Calculated properties

Within RPBE//rev-vdW-DF2, cyclo[C(C(C)(CH2))CCC(CH2)CHCH] adsorbed on Ru(10-15) (remark: the same calculation in rev-vdW-DF2 missed its lab check) is found to have a formation energy ΔE<sub>f</sub> with respect to gaseous CH<sub>4</sub> and H<sub>2</sub> of 11.95 eV.